Simulation summary

Within r2SCAN meta-GGA, the (010) face of Co2PtNi4 (Imm2, no. 44) (7.0-Å-thick slab) (remark: doubtful: it includes the strain energy of another functional's geometry) is found to have a surface energy γ of 2.37 J m⁻².
Neutral antisite Sb on the In sublattice (Sb(In)) (3-fold site) in InAlNSb (P3m1, no. 156) (relative to the pure elements, supercell of 32 atoms) was studied in SevenNet-0 (machine-learned potential), where its formation energy E_f equals 0.89 eV.
Within DFT (PBEsol), In3Sn (I4/mmm, no. 139) is found to have a computed bandgap energy of 0.00 eV.
Sc2Pd12BiSb (I4/mmm, no. 139) was studied in MACE-MPA-0 (machine-learned potential), where its modulus of rigidity (Hill average) equals 51.20 GPa, its E_VRH equals 137.2 GPa, its maximum zone-centre phonon frequency ω_max of the modelled cell equals 204.4 1/cm, its ΔE_mix vs. P4/mmm ScPd6Sb and P4/mmm ScPd6Bi equals 0.657 meV per atom, its Poisson's ratio νH in the Hill approximation equals 0.340 and its longitudinal wave speed cL in a polycrystal equals 4.478 km/s.
Zr substituting for Al (4-fold site) in Ca2Al2O5 (Ima2) (1 in 8) was studied in DFT (PBEsol), where its M_tot per cell equals 1 Bohr magnetons and its max. atomic spin moment ms equals 0.177 Bohr magnetons.
Within PET-OMat-S (machine-learned potential), the (110) surface of CaScZnGa (F-43m) (4.9 Å film) is found to have a surface energy γ of 0.59 J m⁻².
Within r2SCAN meta-GGA, Ta3Mo4 (R-3m) is found to have a unit-cell edge length a of 4.509 Å, a c lattice constant of 19.70 Å, a density ρ of 13.31 g/cc, an average distance from each atom to its closest neighbor of 2.728 Å and a shortest nearest-neighbor distance of 2.709 Å.
Au incorporated on the Ag sublattice (Au(Ag)) (site 4 of 5) in Ag5CuAl4 (Pm, no. 6) (substitution level 1/20) was studied in HSE06 hybrid DFT, where its density of electronic states g(E) within roughly 0.4 eV on either side of the Fermi level equals 0.231 states/eV per atom.
A neutral Ge-site vacancy (V(Ge)) in Li2CaGe (Fm-3m, no. 225) (relative to the pure elements, supercell of 64 atoms) was studied in DFT (PBEsol), where its formation energy E_f equals 4.06 eV.
In incorporated on the Sn sublattice (In(Sn)) (site 1 of 3) in Ca2IrPd3Sn4 (P-4m2, no. 115) (substitution level 1/16) was studied in DFT (PBEsol), where its density of electronic states g(E) within roughly 0.4 eV on either side of the Fermi level equals 0.456 states/eV per atom.
A neutral Sc-site vacancy (V(Sc)) (next to 2 Sc, 4 Si and 8 Zn) in Sc2Zn3Si (Fmmm, no. 69) (36-site supercell) was studied in SG4, where its density of electronic states g(E) within roughly 0.4 eV on either side of the Fermi level equals 0.529 states/eV per atom.
Within r2SCAN meta-GGA, Ga incorporated on the Sn sublattice (Ga(Sn)) in ordered MgSnP0.5As1.5 (C2, no. 5) (substitution level 1/8) is found to have a unit-cell edge length a of 13.18 Å, a cell parameter along the b axis of 6.026 Å, a c lattice constant of 5.999 Å, a ⟨dNN⟩ (dopant site, 4-fold coordination) of 2.446 Å and a relative change in volume per atom of -1.363 %.